Task: estimate the DFT-LDA result for Ti$_{3}$PtAl$_{4}$ (Pm, no. 6) (keeping the Ti$_{3}$PtSi$_{4}$ lattice).
Answer: density of states N(E) averaged over approximately E$_{F}$ ± 0.2 eV 0.558 states/eV per atom

Q: What does PET-OMat-S (machine-learned potential) give for MgZnSSe (P3m1, no. 156)?
A: The volume is 23.4 Å³/atom.